{"formula": "orthorhombic NPV3", "sg": "Cmcm", "case": "(001)-oriented single crystal, current direction [100], completely diffuse boundary scattering at the surfaces", "xc": "r2SCAN + a Boltzmann size-effect model", "remark": "not checked against measurements; its bulk resistivity comes from a calculation that missed its lab check; the mean free path is too short for Boltzmann transport to be reliable", "square-wire resistivity at 295 K and 5 nm linewidth [micro-ohm cm]": 76.5, "square-wire resistivity at 295 K and 10 nm linewidth [micro-ohm cm]": 66.6, "square-wire resistivity at 295 K and 20 nm linewidth [micro-ohm cm]": 61.9}
{"formula": "amorphous ternary oxide containing indium and zinc in a mole ratio of 1 to 3", "case": "O atom (neighbours Zn at 1.94 Å (which has 4 O), Zn at 1.94 Å (3 O), Zn at 1.99 Å (4 O), In at 2.13 Å (5 O); 3.09 Å from the defect) at an O vacancy holding one H (charge -1; as H on metal; the missing O was bonded to 1 In and 3 Zn; nearest metals Zn at 1.5 Å, Zn at 1.8 Å, In at 2.0 Å, Zn at 2.5 Å and Zn at 3.1 Å)", "xc": "DFT (r2SCAN)", "remark": "such values missed their lab check; a learned potential made the glass; it may ionize in a larger cell; metals trap two of the electrons, and in HSE06 such forms are almost never as stable as charge +1", "¹⁷O C_Q [MHz]": -1.82, "quadrupolar asymmetry": 0.43}
{"formula": "bcc Mo symmetric tilt Σ9 (114)/[1-10] GB with Sc solute", "case": "solute on the Mo site 1.9 Å away from the interface plane, boundary area of 0.84 nm² per solute atom", "xc": "DFT (r2SCAN)", "remark": "this method missed its lab check", "solute segregation energy, referenced to a substitutional site in bulk Mo (negative values favour segregation) [eV]": -0.10}
{"formula": "clean amorphous Al2O3", "case": "surface Al atom (bonded to 3 O, and to O of the adsorbate; 0.6 Å below the adsorbate-free surface's top heavy atom) beside reacted H2O (split into OH (on Al) and H (on O)), coverage = 0.90/nm2", "xc": "r2SCAN ΔSCF on r2SCAN+rVV10 geometries", "remark": "one small patch, and a learned potential made the glass; its calibration, in a metal, may not carry over; other products may be lower", "Al 2p3/2 XPS peak position on a binding-energy scale zeroed at the adsorbate-free surface's vacuum level and calibrated with one measured line [eV]": 80.17}
{"formula": "(100) surface of β-ZrF4", "case": "reaction Zr* + 4 F* + 2 SiCl4(g) → Zr vacancy + ZrF2Cl2(g) + 2 SiFCl3(g) at a top Zr atom (originally bonded to 6 F), in-plane supercell area: 1.54 nm2", "xc": "HSE06-D3(BJ)//r2SCAN+rVV10", "remark": "r2SCAN+rVV10 missed its lab check on which materials etch", "overall reaction energy per atom removed [eV]": 2.52}
{"formula": "amorphous indium gallium zinc oxide with an atomic ratio of In:Ga:Zn = 5:1:3", "case": "Zn atom (bonded to 4 O; 3.51 Å from the defect) at an O vacancy holding one H (charge -1; as H on metal; the missing O was bonded to 2 In, 1 Ga and 1 Zn; nearest metals In at 1.8 Å, In at 1.9 Å, In at 2.7 Å, In at 3.3 Å and Ga at 3.6 Å)", "xc": "LAK on r2SCAN geometries", "remark": "such values missed their lab check; a learned potential made the glass; it may ionize in a larger cell; metals trap two of the electrons, and in HSE06 such forms are almost never as stable as charge +1", "⁶⁷Zn quadrupolar coupling constant C_Q [MHz]": 11.9}
{"formula": "gaseous InCl2(NC4H8)", "case": "name: dichloro(pyrrolidino)indium", "xc": "ωB97X-D3(BJ)", "In–Cl distance (center to ligand) [Å]": 2.302, "R_In–N [Å]": 1.978, "∠Cl–In–Cl [deg]": 118, "Cl–In–N angle [deg]": 121}
{"formula": "cubic copper (Cu)", "sg": "Fm-3m", "case": "Nb on Cu's site at the extrinsic stacking fault on (111)", "xc": "RPBE on r2SCAN geometries", "remark": "not checked against measurements", "ΔE_seg (site adjacent to the fault plane, nearest position, negative = segregation favored) [eV]": -0.021}
{"formula": "α-PbO2-type TiO2 with 2 Hf for Ti in 8 formula units", "case": "one quasi-random cell, stress-free, space group Pc", "xc": "r2SCAN+rVV10", "remark": "not checked against measurements; the α-PbO2-type cell's phonons weren't tested", "average bond length d_av of Ti [Å]": 1.939, "Ti effective coordination number": 5.4, "average bond length d_av of Hf [Å]": 2.063, "Hf effective coordination number": 5.9}
{"formula": "gaseous CoOF", "case": "name: fluorooxocobalt", "xc": "PBE0-D3(BJ)//ωB97X-D3(BJ)", "remark": "not checked against measurements", "electron affinity at the fixed neutral geometry [eV]": 2.50, "adiabatic electron affinity [eV]": 2.52, "vertical detachment energy of the anion [eV]": 2.62}
{"formula": "CH2N_ads → CH2_ads + N_ads step on the Ru/Si-terminated surface of CsCl-type RuSi(110)", "xc": "harmonic transition-state theory on RPBE//rev-vdW-DF2", "200 °C forward rate constant, log10(k/s⁻¹)": -9.0, "300 °C forward rate constant, log10(k/s⁻¹)": -5.1, "400 °C forward rate constant, log10(k/s⁻¹)": -2.4, "log10 of the backward rate constant in site⁻¹ s⁻¹ at 300 °C and unit coverages": 3.7}
{"formula": "amorphous form of InGaZnO4", "case": "Zn atom (bonded to 4 O; 3.01 Å from the defect) at interstitial H (charge -1; as H on metal; nearest metals Zn at 1.6 Å, Ga at 1.9 Å, Zn at 2.7 Å, Zn at 3.0 Å and Zn at 3.6 Å)", "xc": "HSE06 on r2SCAN geometries", "remark": "such values missed their lab check; a learned potential made the glass; usually not the lowest form at this charge", "⁶⁷Zn quadrupolar coupling constant C_Q [MHz]": 19.5}
{"formula": "gas-phase reaction Cu(dmap)2 + NH3 → Cu(NH2)(dmap) + Hdmap", "case": "dmap: 1-dimethylamino-2-propoxo", "xc": "PBE0-D3(BJ)", "magnitude of the imaginary frequency at the transition state [1/cm]": 338, "R_TS(N-H) for bond breaking [Å]": 1.165, "R_TS(Cu-O) for bond breaking [Å]": 2.549, "forming O-H bond length in the transition state [Å]": 1.357, "forming Cu-N bond length in the transition state [Å]": 2.002}
{"formula": "clean In2O3(111) slab with the bixbyite structure", "case": "reaction In(CH3COO)2* + CH3COOH(g) → In(CH3COO)3* + H* (on O) at a top In atom (originally bonded to 5 O), in-plane supercell area: 1.78 nm2", "xc": "r2SCAN+rVV10", "remark": "not checked against measurements; a state may be metastable", "ΔE of ligand uptake [eV]": -1.64}
{"formula": "gas-phase protolysis CuCl + HN(CH3)2 → Cu(N(CH3)2) + HCl", "xc": "collision-limit rate theory on ωB97M-V//ωB97X-D3(BJ)", "remark": "this method missed its lab check on rates; no saddle was found, and the real rate may be far lower; the pair may be trapped as a complex", "decadic logarithm of an upper limit on the probability that a collision results in reaction at 100 °C in the high-pressure limit": -21.5, "decadic logarithm of an upper limit on the probability that a collision results in reaction at 200 °C in the high-pressure limit": -17.0, "decadic logarithm of an upper limit on the probability that a collision results in reaction at 300 °C in the high-pressure limit": -14.0, "decadic logarithm of an upper limit on the probability that a collision results in reaction at 400 °C in the high-pressure limit": -11.9}
{"formula": "a single Cl adatom on bare cubic TaN(100), distorted", "xc": "rev-vdW-DF2", "remark": "a soft, vacancy-free slab, unlike the real crystal", "nearest-neighbor Ta distance at the lowest-energy site [Å]": 2.40, "z_ad − z_top(clean) at the lowest-energy site [Å]": 2.05, "Bader charge in the most favourable adsorption site [e]": -0.64, "magnitude of the adatom's Hirshfeld magnetic moment (spin only) at the lowest-energy site [Bohr magnetons]": 0.00}
{"formula": "bulk polar (Pca21) HfO2", "case": "stress-free", "xc": "PBEsol on r2SCAN+rVV10 geometries", "remark": "not checked against measurements", "optical permittivity normal to (001)": 5}
{"formula": "wurtzite Al0.67Sc0.33N alloyed with Ga at 8.33% of the cation sites", "case": "single-domain (0001) epitaxial film, -1% biaxial strain, alloy modeled by one Al28Sc16Ga4N48 SQS", "xc": "DFT (PBEsol)", "remark": "not checked against measurements", "elastic constant C11 [GPa]": 300, "elastic constant C12 [GPa]": 153, "elastic constant C13 [GPa]": 133, "elastic constant C33 [GPa]": 217, "elastic constant C44 [GPa]": 86}
{"formula": "amorphous indium gallium zinc oxide with an atomic ratio of In:Ga:Zn = 1:1:4", "case": "Zn atom (bonded to 4 O; 3.70 Å from the defect) at an O vacancy (charge +2; the missing O was bonded to 1 In, 1 Ga and 1 Zn; nearest metals Ga at 1.9 Å, In at 2.1 Å, Zn at 2.3 Å, Zn at 3.2 Å and Zn at 3.3 Å)", "xc": "DFT (r2SCAN)", "remark": "such values missed their lab check; a learned potential made the glass; includes a lasting rearrangement of the glass", "⁶⁷Zn quadrupolar coupling constant C_Q [MHz]": 23.5, "quadrupolar asymmetry": 0.47}
{"formula": "aqueous Si-Si bond oxidation reaction Si(OH)3-SiH3 + H2O2 (cluster model of silicon)", "case": "1 further explicit water, etchant at 1 mol/L, multistep oxidation", "xc": "ωB97M-V/C-PCM//B3LYP-D4", "remark": "this method missed its lab check; the change with temperature is unreliable", "log10 of the Eyring rate constant per bond (s⁻¹) at 80 °C and 1 M etchant": -5.3}
{"formula": "cubic diamond (carbon)", "case": "Ga_C, ground-state configuration in each charge state", "xc": "hybrid DFT (HSE06)", "acceptor ionization energy (0/-1) [eV]": 1.01, "pressure coefficient of ε(0/-1) − E_V [meV/GPa]": 1, "pressure coefficient of the energy separation from the (0/-1) level up to the CBM [meV/GPa]": 5}
{"formula": "gaseous MgCl(OiPr)", "xc": "PBE0-D3(BJ)", "Mg-Cl bond length (central atom to ligand) [Å]": 2.176, "Mg-O bond length (central atom to ligand) [Å]": 1.752, "IAO partial charge of the central Mg atom [e]": 1.68, "net Bader charge on the Mg center [e]": 1.73}
{"formula": "N on O's site in amorphous In-Ga-Zn oxide (In:Ga:Zn = 4:2:3)", "case": "at an O site originally bonded to Ga at 1.85 Å, Zn at 1.87 Å, In at 2.14 Å, Fermi level at the conduction band minimum, against ½N2 and ½O2", "xc": "DFT (r2SCAN)", "remark": "a learned potential made the glass; not checked against measurements, and a related check on crystals missed; one site in one model", "charged-state formation energy (q = +1) [eV]": 5.30, "charged-state formation energy (q = -1) [eV]": 4.16}
{"formula": "P solute at the (11-22)[1-100] symmetrical tilt grain boundary in hcp Ru", "case": "one impurity atom per 0.95 nm²", "xc": "DFT (r2SCAN)", "remark": "not checked against measurements; the host has moments that may be an artifact", "surface segregation energy from a substitutional site in bulk Ru, solute left at its as-cleaved site (negative if bound) [eV]": -2.88}
{"formula": "gaseous AsCl2(NCO)", "xc": "PBE0-D3(BJ)", "As-Cl bond length (central atom to ligand) [Å]": 2.182, "As-N bond length (central atom to ligand) [Å]": 1.831, "IAO partial charge of the central As atom [e]": 0.93, "net Bader charge on the As center [e]": 1.51}
{"formula": "β-trisilicon tetranitride", "sg": "P63/m", "case": "C_i, net spin moment: 1 μB for charge +1, 2 μB for charge 0, metastable defect configuration for charge 0", "xc": "r2SCAN + one-dimensional multiphonon theory with HSE06 coupling", "remark": "from an extrapolated curve; near or past the s-wave limit, so it only shows fast capture; such values missed their lab check badly, and real capture can be far faster", "direct non-radiative multiphonon capture cross-section for electrons at room temperature, defect initially in charge state +1 [cm²]": 6.9e-13}
{"formula": "aluminum-doped tetragonal HfO2 (space group P42/nmc) with Al on 6.25% of its cation sites and compensating vacancies on 1.56% of its O sites", "case": "Hf30Al2O63 SQS supercell, one configuration, matched to the polar phase's (111) plane at 0% biaxial strain, own lowest-energy orientation", "xc": "DFT-LDA", "remark": "the same calculation in r2SCAN+rVV10 missed its lab check; the tetragonal cell is distorted, and is tetragonal only on average", "tr(ε^S)/3 (static, relative)": 29.0, "clamped static out-of-plane κ for a fourfold axis about 55° to the film normal": 30.0, "ε_min^S (static, smallest principal value)": 21.5, "intermediate principal value of the clamped static dielectric tensor": 31.5, "maximum principal static dielectric constant, strain-clamped": 33.9}
{"formula": "HfSiO4", "sg": "I41/amd", "case": "N on O's site next to interstitial H, charge 0, C1 symmetry, local vibrational mode: the 2nd highest of 3, a bend or wag of H across its bond to N", "xc": "HSE06 at r2SCAN's lattice", "remark": "may lie within the host's longitudinal optical band", "mode frequency (harmonic) [1/cm]": 1164}
{"formula": "fragmentation of SnS into tin and sulfur atoms in the vapor phase", "xc": "PBE0-D3(BJ)//ωB97X-D3(BJ)", "remark": "not checked against measurements; an atom's spin-orbit lowering may be too small", "BDE(0 K) [eV]": 4.81}
{"formula": "MoSi2(10-11) surface reaction CH3CCH* → CH3CC* + H* (hexagonal crystal structure, Si-terminated slab)", "xc": "RPBE//rev-vdW-DF2", "remark": "not checked against measurements", "ΔE_rxn (species adsorbed separately) [eV]": 0.42}
{"formula": "gas-phase dissociation AlMe2(CF3) → AlMe(CF3) + CH3", "xc": "ωB97M-V//ωB97X-D3(BJ)", "remark": "not checked against measurements", "BDE(0 K) [eV]": 3.67}
{"formula": "gas-phase reaction GeMe4 + NH3 → GeMe3(NH2) + CH4", "xc": "CCSD(T)//PBE0-D3(BJ)", "remark": "not checked against measurements; the barrier from the reactants' complex may be much higher", "Δ‡H (one step, 298 K, from separated reactants) [kJ/mol]": 236.1}